Simulation summary

DFT-r2SCAN run on cubic In2O3, In-site Ba, In position of site symmetry S6, defect charge -1 finished: distance from Ba to O (the 3 nearest O) = 2.51 Å, stretching force constant between Ba and O (the 3 nearest O) = 4.3 eV/Å², distance from Ba to O (the 4th to 6th nearest O) = 2.60 Å, stretching force constant between Ba and O (the 4th to 6th nearest O) = 2.6 eV/Å²